Relaxed structures from a DFT study of an O vacancy near the interface of HfO2 on Ge(001)

They can include metastable forms and reference structures, such as a clean host or a free molecule. Learned potentials proposed many of the starting structures, and made any amorphous part.

A periodic cell (Ge88H4Hf37O85, charge +2), relaxed in r2SCAN:
214
Lattice="11.3521 0 0 0 11.3521 0 -0.0988 -0.4446 27.7928" pbc="T T T"
Ge 11.109 8.693 0.446
Ge 0.291 2.399 0.457
Ge 8.124 5.486 0.533
Ge 5.845 7.926 0.501
Ge 2.604 0.026 0.603
Ge 5.085 3.181 0.607
Ge 3.272 4.931 0.627
Ge 8.805 11.2 0.698
Ge 9.807 6.974 1.657
Ge 7.062 9.746 1.704
Ge 4.168 1.345 1.903
Ge 1.42 4.042 1.913
Ge 4.16 6.854 1.892
Ge 6.889 4.045 2.006
Ge 1.277 9.859 1.964
Ge 10.062 1.352 2.068
Ge 11.262 5.561 3.127
Ge 2.756 8.376 3.23
Ge 8.465 8.37 3.218
Ge 5.636 11.192 3.16
Ge 8.458 2.709 3.321
Ge 2.74 2.632 3.417
Ge 5.598 5.562 3.413
Ge -0.011 11.222 3.498
Ge 7.036 1.231 4.647
Ge 1.328 6.944 4.61
Ge 4.212 9.806 4.633
Ge 4.167 4.107 4.744
Ge 9.878 4.192 4.664
Ge 7.052 7.011 4.715
Ge 9.836 9.77 4.716
Ge 1.387 1.277 4.877
Ge 5.636 2.682 6.083
Ge 11.273 2.765 6.145
Ge 2.742 5.564 6.081
Ge 8.473 5.594 6.123
Ge 5.62 8.424 6.11
Ge 11.294 8.354 6.077
Ge 8.438 11.218 6.105
Ge 2.844 11.187 6.176
Ge 4.248 1.305 7.542
Ge 9.838 1.314 7.503
Ge 7.033 4.139 7.477
Ge 1.36 4.183 7.525
Ge 4.167 6.984 7.474
Ge 9.896 6.996 7.539
Ge 1.358 9.76 7.501
Ge 7.045 9.836 7.523
Ge 11.285 -0.132 8.894
Ge 2.808 2.764 8.922
Ge 8.449 2.764 8.941
Ge 5.595 5.565 8.9
Ge 5.665 -0.101 8.964
Ge 11.313 5.589 8.966
Ge 2.76 8.359 8.956
Ge 8.492 8.456 8.951
Ge 1.349 1.322 10.226
Ge 7.033 7.012 10.249
Ge 9.903 4.166 10.327
Ge 4.216 9.801 10.269
Ge 7.059 1.347 10.354
Ge 4.188 4.197 10.374
Ge 1.344 6.982 10.418
Ge 9.906 9.861 10.409
Ge 2.799 -0.08 11.615
Ge -0.032 2.695 11.715
Ge 8.489 5.683 11.692
Ge 5.617 8.389 11.72
Ge 8.514 0.01 11.826
Ge 5.616 2.754 11.782
Ge 2.724 5.543 11.881
Ge -0.018 8.441 11.89
Ge 7.217 4.114 13.034
Ge 6.994 9.933 13.048
Ge 4.09 1.357 13.092
Ge 1.452 9.957 13.135
Ge 1.304 4.057 13.239
Ge 4.18 7.014 13.181
Ge 9.979 1.353 13.285
Ge 9.889 6.998 13.275
Ge 5.911 5.701 14.31
Ge 5.431 -0.147 14.438
Ge 9.057 3.327 14.499
Ge 10.817 5.083 14.466
Ge 8.211 8.408 14.513
Ge 3.15 8.831 14.538
Ge 0.427 0.28 14.642
Ge 2.232 2.133 14.551
O 6.779 7.283 14.684
O 4.275 10.081 15.248
H 6.201 0.543 15.569
O 2.209 8.287 15.847
H 11.262 5.361 15.893
O 5.95 5.263 16.021
O 2.884 2.373 16.122
O 8.552 3.129 16.165
O 8.075 8.897 16.212
O 11.209 11.047 16.172
O 3.19 5.651 16.453
O 8.517 6.086 16.678
Hf 6.52 7.229 16.85
O 4.854 8.202 17.076
O 0.089 8.137 17.331
Hf 7.514 4.303 17.433
Hf 2.05 7.028 17.424
O 2.333 10.846 17.353
O 5.761 3.147 17.54
O 8.209 0.599 17.596
O 4.472 0.747 17.69
Hf 4.105 4.54 17.769
O 0.466 5.744 17.756
Hf 4.202 9.967 17.831
Hf 0.567 10.013 17.89
Hf 2.56 1.445 17.985
Hf 9.987 6.75 18.127
Hf 8.196 9.871 18.123
O 6.252 10.442 18.108
Hf 6.377 1.284 18.206
O 2.365 3.479 18.283
O 5.853 5.757 18.388
O 7.404 7.907 18.478
O 0.587 1.161 18.648
Hf 9.823 1.53 18.622
O 10.058 10.766 18.625
O 2.421 8.646 18.696
O 8.049 2.801 18.914
O 10.518 3.502 18.856
O 8.361 5.381 18.946
O 2.975 5.862 18.981
O 9.69 8.428 19.151
Hf 0.895 4.441 19.299
O 4.262 10.082 19.821
O 2.912 1.162 20.008
O 4.352 3.775 20.038
O 10.503 5.973 19.988
Hf 6.854 6.594 19.963
O 0.746 10.215 19.98
O 5.958 1.033 20.119
O 8.012 10.293 20.183
Hf 9.155 4.137 20.399
O 10.061 1.492 20.631
O 6.102 8.295 20.658
Hf 9.933 9.798 20.664
O 1.181 2.942 20.776
Hf 2.604 9.203 20.759
Hf 0.958 0.932 20.867
Hf 3.478 5.455 20.941
O 1.383 5.464 21.031
Hf 6.074 10.382 20.979
Hf 4.5 2.088 21.108
O 7.989 5.593 21.313
O 3.405 7.426 21.327
O 5.455 5.849 21.467
O 8.127 3.135 21.944
O 10.513 4.358 21.907
O 0.783 8.307 21.929
O 9.428 8.275 21.884
Hf 10.918 6.58 21.956
O 1.957 10.86 22.085
O 4.17 9.598 22.196
O 10.723 10.945 22.21
O 5.332 0.412 22.491
Hf 5.158 7.827 22.46
O 7.962 0.38 22.567
O 3.161 1.817 22.592
Hf 1.015 3.91 22.584
Hf 9.414 1.658 22.682
O 5.359 3.22 22.713
O 3.059 4.472 22.668
Hf 6.852 4.578 22.698
O 6.724 9.345 22.82
O 0.294 1.919 23.097
O 6.752 6.78 23.393
Hf 0.582 9.738 23.381
Hf 3.554 -0.105 23.454
O 0.736 5.803 23.512
O 9.535 6.373 23.477
Hf 8.372 8.139 23.718
Hf 6.705 -0.172 24.076
Hf 3.78 3.266 24.116
O 4.543 7.443 24.348
O 2.411 9.669 24.259
O 9.48 3.336 24.419
O 10.333 8.933 24.409
O 9.507 0.858 24.645
O 1.666 3.619 24.62
O 7.266 4.656 24.638
O 4.894 10.455 24.809
O 2.9 1.361 24.986
O 8.008 9.844 24.978
O 0.362 -0.289 25.055
O 6.895 1.562 25.122
Hf 0.912 1.668 25.072
O 4.704 4.73 25.097
Hf 9.258 5.322 25.13
Hf 6.013 6.277 25.314
Hf 1.376 5.669 25.457
O 8.088 6.996 25.531
Hf 3.595 8.785 25.625
Hf 9.809 10.48 25.617
Hf 8.573 2.244 25.841
O 2.159 7.416 25.868
O 10.933 5.655 26.17
O 10.935 2.271 26.614
O 5.226 7.819 26.665
O 2.42 4.693 26.894
H 0.384 7.904 26.95
O 8.651 0.42 27.038
H 5.463 2.326 27.002
O 8.568 4.07 26.951
O 3.274 9.898 27.261
O 1.421 0.797 27.593
O 6.651 6.015 27.622
O 9.904 9.616 27.616

A periodic cell (Ge88H4Hf37O85, charge +2), relaxed in r2SCAN:
214
Lattice="11.3521 0 0 0 11.3521 0 -0.0988 -0.4446 27.7928" pbc="T T T"
Ge 0.284 2.441 0.484
Ge 5.809 7.946 0.531
Ge 11.067 8.745 0.463
Ge 2.603 0.07 0.611
Ge 5.07 3.224 0.633
Ge 3.244 4.982 0.618
Ge 8.092 5.516 0.566
Ge 8.754 11.26 0.724
Ge 9.784 7.009 1.686
Ge 7.039 9.771 1.728
Ge 4.166 1.377 1.925
Ge 1.415 4.081 1.933
Ge 4.139 6.87 1.933
Ge 6.876 4.069 2.046
Ge 1.27 9.889 1.968
Ge 10.049 1.382 2.089
Ge 11.253 5.592 3.15
Ge 8.447 8.4 3.246
Ge 5.624 11.218 3.186
Ge 2.737 8.401 3.258
Ge 2.742 2.67 3.432
Ge 8.451 2.733 3.357
Ge 5.585 5.584 3.451
Ge 11.329 11.24 3.514
Ge 7.033 1.243 4.686
Ge 9.881 4.214 4.698
Ge 1.32 6.96 4.651
Ge 7.048 7.032 4.749
Ge 4.206 9.827 4.662
Ge 4.168 4.12 4.793
Ge 9.831 9.782 4.756
Ge 1.389 1.303 4.887
Ge 5.641 2.691 6.121
Ge 2.74 5.574 6.114
Ge 8.474 5.614 6.141
Ge 5.616 8.441 6.129
Ge 11.287 8.361 6.113
Ge 8.43 11.224 6.139
Ge 11.284 2.777 6.158
Ge 2.84 11.215 6.184
Ge 9.855 1.32 7.524
Ge 7.053 4.15 7.514
Ge 4.176 6.995 7.506
Ge 1.367 9.78 7.518
Ge 4.253 1.304 7.585
Ge 1.366 4.182 7.573
Ge 9.895 6.99 7.592
Ge 7.039 9.834 7.574
Ge 11.291 -0.132 8.894
Ge 8.492 2.776 8.941
Ge 5.612 5.579 8.903
Ge 2.771 8.384 8.946
Ge 5.651 -0.113 9
Ge 2.822 2.763 8.953
Ge 11.31 5.568 9
Ge 8.487 8.443 8.983
Ge 1.361 1.298 10.261
Ge 7.102 1.347 10.336
Ge 7.039 6.995 10.309
Ge 4.2 9.785 10.343
Ge 9.921 4.142 10.415
Ge 4.223 4.203 10.395
Ge 1.355 7.008 10.409
Ge 9.936 9.85 10.429
Ge 2.749 -0.11 11.657
Ge 5.704 2.768 11.729
Ge 8.494 5.65 11.727
Ge 5.607 8.362 11.743
Ge 8.534 -0.013 11.787
Ge 0.018 2.641 11.774
Ge 2.763 5.604 11.831
Ge -0.03 8.404 11.897
Ge 4.193 1.298 12.994
Ge 7.033 9.906 13.027
Ge 7.228 4.097 13.116
Ge 1.249 4.203 13.213
Ge 4.195 6.982 13.259
Ge 9.876 6.986 13.318
Ge 1.502 9.842 13.251
Ge 9.93 1.361 13.351
Ge 3.024 2.937 14.311
Ge 5.896 5.657 14.34
Ge 5.538 -0.129 14.386
Ge 8.205 8.388 14.498
Ge 9.062 3.313 14.576
Ge 10.778 5.098 14.551
Ge 3.21 8.757 14.645
O 6.812 7.223 14.704
Ge 11.29 11.102 14.657
O 4.405 10.061 15.204
H 6.282 0.634 15.484
O 4.13 3.244 15.537
H 11.286 5.284 15.971
O 5.944 5.279 16.073
O 3.142 5.634 16.171
O 8.067 8.844 16.208
O 8.665 3.053 16.261
O 2.662 8.48 16.26
O 11.01 10.713 16.284
O 8.574 5.969 16.689
Hf 6.736 7.175 16.875
O 0.23 7.739 16.891
O 5.059 8.057 17.217
O 2.252 10.742 17.337
Hf 4.229 4.429 17.358
Hf 2.02 6.761 17.367
O 4.432 0.735 17.473
O 5.901 3.06 17.484
Hf 7.611 4.24 17.53
Hf 4.26 9.864 17.486
O 8.331 0.547 17.577
O 2.495 3.168 17.782
O 6.249 10.416 17.75
O 0.431 5.544 17.932
Hf 0.637 9.528 17.883
Hf 6.369 1.177 18.072
Hf 10.018 6.805 18.107
Hf 8.308 9.908 18.141
Hf 2.593 1.176 18.181
O 6.029 5.639 18.398
O 10.047 8.878 18.354
O 7.761 7.789 18.555
O 0.529 1.361 18.669
Hf 9.772 1.567 18.731
O 3.086 5.57 18.721
O 2.024 8.24 18.826
O 10.481 3.548 18.939
O 8.021 2.717 19.007
O 8.513 5.292 19.025
Hf 1.063 3.989 19.092
O 9.798 -0.286 19.51
O 4.084 9.88 19.524
O 1.004 10.313 19.783
O 5.806 0.9 19.949
O 4.328 3.631 19.942
Hf 6.938 6.523 19.967
O 10.395 6.698 20.044
O 7.558 10.127 20.032
O 2.948 1.024 20.082
Hf 9.145 4.023 20.517
O 5.978 8.166 20.586
O 1.424 5.237 20.709
Hf 3.488 5.365 20.739
Hf 2.451 9.096 20.711
Hf 0.785 0.773 20.817
O 10.021 1.881 20.831
O 1.216 2.774 20.807
Hf 5.671 10.251 20.773
Hf 4.534 2.059 21.094
O 3.362 7.306 21.261
Hf 9.113 10.338 21.289
O 7.985 5.541 21.379
O 5.446 5.762 21.455
O 10.54 4.55 21.845
Hf 10.837 6.752 21.957
O 0.841 8.356 22.005
O 9.354 8.484 21.991
O 8.08 3.139 22.099
O 4.091 9.545 22.072
O 1.914 10.873 22.092
O 10.785 -0.225 22.218
O 5.343 0.338 22.377
Hf 5.082 7.717 22.398
O 8.166 0.281 22.486
Hf 1.053 3.978 22.481
O 3.089 4.431 22.522
O 3.208 1.797 22.594
O 5.377 3.17 22.69
O 6.72 9.317 22.749
Hf 6.788 4.598 22.757
Hf 9.51 1.875 22.863
O 0.229 2.108 23.252
Hf 3.526 -0.088 23.408
O 0.823 5.874 23.394
O 6.697 6.765 23.411
Hf 0.575 9.814 23.4
O 9.505 6.449 23.519
Hf 8.284 8.151 23.79
Hf 6.659 -0.218 23.97
Hf 3.771 3.269 24.055
O 4.522 7.506 24.337
O 2.383 9.76 24.293
O 10.307 9.023 24.433
O 9.419 3.373 24.465
O 1.737 3.696 24.569
O 9.393 0.906 24.694
O 7.232 4.667 24.711
O 4.901 10.464 24.734
O 2.936 1.394 24.978
O 6.825 1.563 24.971
O 4.678 4.779 24.998
O 7.958 9.885 24.979
O 0.305 -0.172 25.052
Hf 0.962 1.757 25.153
Hf 9.221 5.362 25.167
Hf 5.955 6.301 25.342
Hf 1.397 5.72 25.376
O 8.036 7.026 25.572
Hf 3.572 8.821 25.631
Hf 9.774 10.541 25.644
O 2.128 7.483 25.827
Hf 8.408 2.277 25.853
O 10.952 5.676 26.086
O 10.958 2.347 26.639
O 5.165 7.824 26.691
O 2.428 4.797 26.872
H 0.288 7.938 26.943
H 5.469 2.374 27.029
O 8.545 4.103 26.977
O 8.552 0.493 27.062
O 3.276 9.966 27.245
O 1.429 0.854 27.593
O 6.608 6.031 27.641
O 9.868 9.691 27.626

A periodic cell (Ge88H4Hf37O85), relaxed in r2SCAN:
214
Lattice="11.3521 0 0 0 11.3521 0 -0.0988 -0.4446 27.7928" pbc="T T T"
Ge 0.292 2.44 0.484
Ge 5.815 7.944 0.526
Ge 11.077 8.745 0.477
Ge 2.611 0.062 0.614
Ge 5.071 3.228 0.644
Ge 3.242 4.985 0.627
Ge 8.098 5.514 0.561
Ge 8.768 11.26 0.726
Ge 9.786 7.009 1.692
Ge 7.045 9.771 1.729
Ge 4.17 1.374 1.931
Ge 1.417 4.078 1.942
Ge 4.146 6.876 1.936
Ge 1.279 9.894 1.982
Ge 10.058 1.387 2.094
Ge 6.882 4.074 2.052
Ge 11.257 5.594 3.163
Ge 5.633 11.22 3.197
Ge 2.747 8.405 3.272
Ge 8.451 8.403 3.255
Ge 2.744 2.667 3.444
Ge 8.459 2.74 3.366
Ge 5.592 5.591 3.46
Ge -0.012 11.251 3.527
Ge 7.04 1.249 4.697
Ge 9.884 4.22 4.716
Ge 1.325 6.965 4.663
Ge 4.214 9.834 4.681
Ge 4.171 4.123 4.796
Ge 7.052 7.039 4.767
Ge 9.84 9.791 4.76
Ge 1.393 1.311 4.915
Ge 5.643 2.7 6.13
Ge 2.746 5.575 6.124
Ge 11.293 8.374 6.124
Ge 8.443 11.234 6.149
Ge 11.284 2.789 6.189
Ge 8.478 5.623 6.166
Ge 5.623 8.45 6.155
Ge 2.85 11.221 6.213
Ge 7.049 4.155 7.532
Ge 4.175 6.995 7.523
Ge 1.369 9.785 7.544
Ge 4.266 1.319 7.609
Ge 9.852 1.328 7.556
Ge 1.373 4.199 7.599
Ge 9.903 7.011 7.609
Ge 7.058 9.85 7.591
Ge 11.301 -0.116 8.922
Ge 5.607 5.58 8.927
Ge 5.686 -0.088 9.022
Ge 2.822 2.77 8.977
Ge 8.471 2.779 8.973
Ge -0.03 5.605 9.025
Ge 2.766 8.372 8.972
Ge 8.506 8.469 9.01
Ge 1.37 1.309 10.296
Ge 7.044 7.01 10.315
Ge 4.219 9.793 10.316
Ge 7.103 1.362 10.42
Ge 4.214 4.212 10.427
Ge 9.924 4.16 10.405
Ge 1.355 7.026 10.479
Ge 9.945 9.878 10.473
Ge 2.794 -0.126 11.646
Ge 8.503 5.667 11.727
Ge 5.613 8.384 11.742
Ge 0 2.683 11.771
Ge 5.652 2.766 11.8
Ge 8.599 0.041 11.87
Ge 2.732 5.571 11.883
Ge 0.008 8.479 11.967
Ge 7.046 9.934 13.028
Ge 4.104 1.331 13.058
Ge 7.232 4.113 13.115
Ge 4.17 7.011 13.24
Ge 1.317 4.1 13.266
Ge 9.893 7.005 13.317
Ge 1.475 10.004 13.303
Ge 10.074 1.354 13.425
Ge 5.882 5.692 14.304
Ge 5.519 -0.107 14.365
Ge 9.085 3.306 14.543
Ge 10.811 5.082 14.485
Ge 8.204 8.401 14.495
Ge 2.513 2.378 14.586
Ge 3.176 8.813 14.601
O 6.802 7.239 14.713
Ge 0.523 0.332 14.88
O 4.433 10.05 15.215
H 6.28 0.638 15.472
O 3.739 2.981 15.674
H 11.249 5.315 15.918
O 5.867 5.274 16.035
O 3.076 5.618 16.096
O 8.662 3.085 16.24
O 2.664 8.48 16.227
O 8.048 8.848 16.211
O 11.216 10.859 16.296
O 8.544 5.984 16.683
Hf 6.714 7.163 16.87
O 0.232 7.757 16.855
Hf 4.104 4.316 17.185
Hf 2.019 6.775 17.335
O 5.042 8.04 17.266
O 5.893 3.066 17.426
O 2.325 10.722 17.372
O 4.445 0.752 17.52
Hf 7.604 4.25 17.513
Hf 4.274 9.861 17.471
O 8.335 0.547 17.551
O 6.253 10.427 17.749
Hf 0.63 9.57 17.788
O 2.39 3.173 17.863
O 0.405 5.589 17.944
Hf 6.375 1.198 18.062
Hf 10.01 6.84 18.075
Hf 8.295 9.911 18.117
Hf 2.592 1.181 18.169
O 10.049 8.918 18.289
O 6.096 5.658 18.39
O 7.78 7.796 18.548
O 0.518 1.289 18.685
Hf 9.783 1.544 18.691
O 3.073 5.515 18.669
O 2.051 8.236 18.793
O 10.478 3.515 18.916
O 8.008 2.705 18.991
O 8.561 5.282 19.015
Hf 1.032 4.051 19.111
O 9.775 -0.283 19.515
O 4.097 9.878 19.529
O 0.99 10.286 19.765
Hf 6.977 6.526 19.949
O 5.824 0.895 19.953
O 4.352 3.606 19.964
O 10.395 6.781 20.021
O 7.555 10.112 20.03
O 2.938 1.016 20.077
Hf 9.133 3.98 20.493
O 5.995 8.158 20.591
O 1.434 5.281 20.727
Hf 3.507 5.35 20.685
Hf 2.449 9.083 20.656
Hf 0.784 0.764 20.781
O 10.019 1.878 20.823
O 1.21 2.785 20.798
Hf 5.673 10.243 20.763
Hf 4.534 2.036 21.085
O 3.377 7.293 21.222
Hf 9.106 10.334 21.28
O 7.991 5.508 21.365
O 5.45 5.748 21.441
O 10.549 4.559 21.787
Hf 10.839 6.751 21.925
O 0.85 8.342 22.002
O 9.356 8.483 21.99
O 8.082 3.119 22.106
O 4.092 9.53 22.069
O 1.912 10.866 22.078
O 10.781 -0.222 22.212
O 5.346 0.322 22.38
Hf 5.075 7.699 22.373
O 8.165 0.272 22.488
Hf 1.06 3.985 22.468
O 3.095 4.425 22.5
O 3.208 1.782 22.593
O 5.383 3.151 22.692
Hf 6.786 4.588 22.741
Hf 9.518 1.859 22.849
O 6.731 9.309 22.76
O 0.229 2.118 23.253
Hf 3.525 -0.105 23.389
O 0.809 5.863 23.4
O 6.698 6.754 23.397
Hf 0.58 9.808 23.375
O 9.504 6.441 23.501
Hf 8.285 8.147 23.78
Hf 6.658 -0.232 23.968
Hf 3.773 3.265 24.034
O 4.528 7.504 24.328
O 2.38 9.75 24.287
O 10.311 9.019 24.426
O 9.425 3.369 24.459
O 1.745 3.697 24.564
O 9.405 0.9 24.691
O 7.233 4.661 24.7
O 4.898 10.455 24.735
O 0.314 -0.177 25.045
O 2.937 1.389 24.973
O 6.835 1.548 24.977
O 4.677 4.775 24.992
O 7.965 9.88 24.984
Hf 0.967 1.754 25.141
Hf 9.222 5.358 25.147
Hf 5.957 6.295 25.328
Hf 1.392 5.711 25.373
O 8.036 7.02 25.562
Hf 3.576 8.815 25.62
Hf 9.786 10.534 25.638
Hf 8.419 2.271 25.846
O 2.135 7.471 25.817
O 10.946 5.673 26.083
O 10.971 2.346 26.636
O 5.169 7.818 26.683
O 2.421 4.796 26.881
H 5.466 2.382 27.037
O 8.545 4.097 26.972
H 0.303 7.932 26.96
O 8.567 0.492 27.062
O 3.275 9.955 27.241
O 1.436 0.847 27.598
O 6.613 6.028 27.635
O 9.881 9.69 27.625

A periodic cell (Ge88H4Hf37O85, charge -1, net moment 1 μB), relaxed in r2SCAN:
214
Lattice="11.3521 0 0 0 11.3521 0 -0.0988 -0.4446 27.7928" pbc="T T T"
Ge 11.076 8.834 0.407
Ge 0.393 2.486 0.486
Ge 8.182 5.536 0.516
Ge 5.879 7.969 0.494
Ge 2.7 0.07 0.592
Ge 8.748 0.021 0.653
Ge 5.141 3.256 0.65
Ge 3.328 5.029 0.679
Ge 9.847 7.053 1.651
Ge 7.091 9.819 1.704
Ge 4.234 1.397 1.932
Ge 1.313 9.921 1.938
Ge 10.101 1.426 2.047
Ge 1.494 4.109 1.967
Ge 6.958 4.117 2.038
Ge 4.232 6.916 1.958
Ge 11.309 5.634 3.152
Ge 8.503 8.438 3.227
Ge 5.685 11.241 3.203
Ge 2.783 8.435 3.255
Ge 8.517 2.769 3.355
Ge 2.813 2.692 3.456
Ge 5.661 5.611 3.47
Ge 0.017 11.277 3.487
Ge 7.096 1.277 4.698
Ge 9.933 4.252 4.707
Ge 1.374 6.994 4.667
Ge 4.245 9.86 4.675
Ge 4.231 4.154 4.823
Ge 7.109 7.071 4.754
Ge 9.883 9.816 4.756
Ge 1.429 1.329 4.883
Ge -0.018 8.397 6.132
Ge 5.653 8.457 6.139
Ge 8.483 -0.098 6.163
Ge 5.697 2.715 6.153
Ge -0.018 2.806 6.171
Ge 2.78 5.602 6.152
Ge 8.522 5.65 6.159
Ge 2.872 11.248 6.199
Ge 7.104 4.184 7.546
Ge 4.285 1.33 7.611
Ge 9.914 1.353 7.557
Ge 1.397 4.203 7.617
Ge 4.212 7.032 7.552
Ge 9.939 7.019 7.616
Ge 1.405 9.82 7.551
Ge 7.073 9.849 7.584
Ge 5.634 5.587 8.944
Ge -0.013 -0.099 8.953
Ge 5.672 -0.117 9.017
Ge 2.856 2.782 9.001
Ge 8.548 2.808 8.977
Ge 2.796 8.433 8.999
Ge 8.528 8.472 9.006
Ge -0.027 5.592 9.05
Ge 1.405 1.326 10.344
Ge 7.143 1.339 10.314
Ge 7.068 7.022 10.325
Ge 1.372 7.044 10.443
Ge 4.211 9.836 10.429
Ge 4.246 4.216 10.456
Ge 9.941 4.171 10.506
Ge 9.957 9.878 10.478
Ge 5.755 2.71 11.724
Ge 2.784 -0.054 11.807
Ge 8.582 0.055 11.826
Ge 8.456 5.674 11.804
Ge 5.659 8.389 11.776
Ge 0.074 2.688 11.862
Ge 2.778 5.673 11.868
Ge -0.01 8.438 11.955
Ge 7.069 9.958 13.041
Ge 4.21 1.43 13.14
Ge 7.144 4.123 13.168
Ge 1.41 4.181 13.297
Ge 4.339 6.964 13.308
Ge 10.027 1.338 13.416
Ge 9.859 7.012 13.357
Ge 1.443 9.914 13.354
Ge 5.505 -0.154 14.416
Ge 5.228 4.964 14.394
Ge 3.363 3.258 14.548
Ge 9.046 3.3 14.543
Ge 10.813 5.072 14.489
Ge 8.125 8.375 14.511
Ge 3.202 8.724 14.599
O 6.704 7.316 14.662
Ge 0.213 0.06 14.949
O 4.371 10.026 15.223
H 6.307 0.484 15.572
H 11.215 5.318 15.932
O 5.82 5.142 16.073
O 3.288 2.715 16.223
O 2.613 8.42 16.213
O 8.055 8.833 16.244
O 8.645 3.014 16.261
O 3.024 5.554 16.408
O 10.799 10.715 16.357
O 8.436 5.914 16.64
Hf 6.576 7.088 16.693
O 0.03 7.886 17.01
O 4.976 8.044 17.203
O 4.346 0.512 17.387
Hf 7.448 4.166 17.434
Hf 1.844 6.88 17.421
O 2.062 10.687 17.445
O 8.105 0.468 17.492
O 5.723 2.978 17.503
Hf 4.015 9.774 17.52
Hf 3.984 4.365 17.673
Hf 2.486 1.312 17.833
O 0.265 5.623 17.908
Hf 6.232 1.079 17.976
Hf 0.252 9.687 18.033
Hf 9.814 6.696 18.143
Hf 8.175 9.776 18.129
O 6.111 10.26 18.208
O 2.207 3.325 18.256
O 5.785 5.556 18.4
Hf 9.727 1.516 18.515
O 7.593 7.681 18.457
O 0.498 1.188 18.577
O 9.863 8.582 18.823
O 8.01 2.68 18.949
O 8.315 5.229 18.924
O 2.804 5.691 18.94
O 1.892 8.332 18.862
O 9.854 10.866 18.895
O 10.444 3.446 18.965
Hf 0.859 4.294 19.334
O 3.932 9.888 19.547
O 2.902 1.114 19.813
O 5.763 0.966 19.876
O 4.265 3.749 19.924
Hf 6.766 6.45 19.865
O 0.651 10.213 20.034
O 10.248 6.09 20.146
O 7.729 10.149 20.133
Hf 9.046 4.019 20.434
O 5.939 8.159 20.492
Hf 5.724 10.233 20.54
O 10.063 1.371 20.616
Hf 0.957 0.846 20.69
Hf 2.423 9.106 20.736
O 1.232 2.862 20.856
Hf 3.401 5.43 20.888
Hf 4.469 2.078 20.958
O 1.24 5.446 21.048
Hf 9.529 10.388 20.976
O 7.842 5.456 21.286
O 3.335 7.359 21.347
O 5.362 5.785 21.486
O 10.437 3.931 21.907
Hf 10.959 6.73 21.924
O 9.524 8.558 21.898
O 8.044 3.021 22.02
O 4.18 9.563 22.02
O 2.014 10.844 22.002
O 0.879 8.312 22.112
O 5.428 0.334 22.229
O 10.909 -0.149 22.347
O 8.357 0.149 22.361
Hf 5.169 7.764 22.39
O 3.224 1.757 22.509
O 5.342 3.17 22.561
Hf 1 3.888 22.643
O 3.03 4.407 22.587
Hf 9.65 1.853 22.737
Hf 6.79 4.526 22.733
O 6.753 9.212 22.727
Hf 3.646 -0.122 23.301
O 9.513 6.421 23.346
O 0.334 2.046 23.398
O 6.761 6.699 23.375
Hf 0.604 9.859 23.438
O 0.614 5.723 23.534
Hf 8.374 8.191 23.646
Hf 6.798 -0.203 23.739
Hf 3.845 3.22 24.027
O 4.592 7.485 24.319
O 2.441 9.853 24.291
O 9.515 3.397 24.41
O 10.331 9.045 24.427
O 9.312 0.966 24.612
O 5.002 10.423 24.621
O 1.841 3.685 24.691
O 7.347 4.562 24.702
O 6.735 1.601 24.759
O 3.097 1.395 24.944
O 4.817 4.729 24.915
O 7.976 9.88 24.893
O 0.302 -0.164 25.13
Hf 9.346 5.378 25.063
Hf 1.119 1.708 25.246
Hf 6.059 6.298 25.295
Hf 1.424 5.727 25.452
O 8.122 7.001 25.469
Hf 8.271 2.406 25.649
Hf 3.67 8.861 25.557
Hf 9.726 10.614 25.584
O 2.173 7.521 25.688
O 10.971 5.738 26.165
O 11.147 2.45 26.649
O 5.227 7.816 26.65
O 8.607 4.116 26.934
O 2.528 4.959 26.949
H 0.294 8.05 26.878
O 8.51 0.588 26.981
H 5.519 2.421 27.031
O 3.37 9.958 27.223
O 1.558 0.894 27.579
O 6.695 6.062 27.606
O 9.858 9.775 27.579
